Calculated properties

formula  system  method  remark  net growth per cycle (GPC) of Pt at 400 °C [atoms/nm²]
thermal ALD of Pt on Pt(111) from Pt(MeCp)(CH3)3, then NH3  doses: 10 Pa for 2 s then 100 Pa for 10 s, with 5 s purges  a mean-field microkinetic model on optB88-vdW//rev-vdW-DF2 (worse than guessing on published processes)  this model missed its lab check; the model has no sink for the precursor's carbon, so any that stays limits growth; self-limited growth, with solid C favoured  1.2